First-principles data

Br6CsLiPt [P312]; r2SCAN+rVV10; NN Pt–Br separation: 2.48 Å; NN Li–Br separation: 2.67 Å; NN Cs–Br separation: 3.55 Å
GdMo5O8 [P2_1/c]; r2SCAN+U; NN Mo–O separation: 2.04 Å; NN Gd–O separation: 2.31 Å
Au2Sc [I4/mmm]; DFT (r2SCAN); Au–Au nearest-neighbor distance: 2.86 Å; NN Sc–Au separation: 2.88 Å
Ga3Sc2Zn [Fmmm]; DFT (r2SCAN); NN Zn–Ga separation: 2.44 Å; NN Sc–Ga separation: 2.96 Å
Mo5Si2V [P-4m2]; DFT (r2SCAN); NN V–Mo separation: 2.40 Å; Mo–Mo nearest-neighbor distance: 2.43 Å; NN Mo–Si separation: 2.67 Å
Be2Br8CsSb [R-3]; r2SCAN+rVV10; NN Be–Br separation: 2.09 Å; NN Sb–Br separation: 2.82 Å; NN Cs–Br separation: 3.79 Å
LaNiAs2 [Cmcm]; DFT (r2SCAN); NN Ni–As separation: 2.37 Å; NN La–As separation: 3.11 Å
LaAgOS [P4/nmm]; DFT (r2SCAN); NN La–O separation: 2.38 Å; NN Ag–S separation: 2.68 Å
Ge2HoNi2 [I4/mmm]; DFT (r2SCAN); NN Ni–Ge separation: 2.33 Å; NN Ho–Ge separation: 3.11 Å
Ba3In2Zn9 [Immm]; DFT (r2SCAN); Zn–Zn nearest-neighbor distance: 2.64 Å; NN Zn–In separation: 2.85 Å; NN Ba–Zn separation: 3.29 Å
Ba2Ir3NiSn4 [P-4m2]; DFT (r2SCAN); NN Ir–Sn separation: 2.65 Å; NN Ni–Sn separation: 2.65 Å; NN Ba–Ni separation: 3.49 Å
C2SSbY4 [P-6m2]; DFT (r2SCAN); NN Y–C separation: 2.51 Å; NN Y–S separation: 2.84 Å; NN Y–Sb separation: 3.23 Å